First-principles data

According to r2SCAN on r2SCAN+rVV10 geometries, a free-standing (111) slab of polar orthorhombic (Pca21) Hf$_{0.5}$Zr$_{0.5}$O$_{2}$ with 8 cation layers (P ∥ c, alternating Hf/Zr planes, 4 H$_{2}$O(ads)/45 Å² on each face) (remark: not checked against measurements; some molecules are loosely bound and turn easily; sensitive to the arrangement of H) has a vacuum level offset ΔE$_{vac}$ (positive polar face minus negative polar face) of -4.34 eV.

According to LDA on r2SCAN+rVV10 geometries, a free-standing (001) slab of polar orthorhombic (Pca21) HfO$_{2}$ with 6 cation layers (polar c axis, 1 O replaced by NH per 26 Å² cell on each surface, faces labeled by the as-cut polarization) (remark: not checked against measurements; the film left that phase as it relaxed, and what it became depends on the search; sensitive to the arrangement of H) has a vacuum level offset ΔE$_{vac}$ (positive polar face minus negative polar face) of 0.00 eV.